DFT results

We ran r2SCAN+rVV10 shifted to the HSE06 gap on triclinic C14H7Cl2FN2O3 (P-1, triclinic) and found that its onset of direct absorption at 1 per μm is 3.22 eV, its theoretical onset above band gap is 0.02 eV, its onset of direct absorption at 10 per μm is 3.40 eV, its direct absorption at 589 nm is 0.00 per μm and its efficiency of an ideal solar cell 0.5 μm thick by direct absorption is 2.7 %. When Na2LiCrF6 (P21/c) is calculated with r2SCAN+U shifted to the HSE06 gap, the onset of direct absorption at 1 per μm is 6.09 eV, the theoretical onset above band gap is 0.15 eV, the onset of direct absorption at 10 per μm is 8.59 eV, the direct absorption at 589 nm is 0.00 per μm and the efficiency of an ideal solar cell 0.5 μm thick by direct absorption is 0.0 %.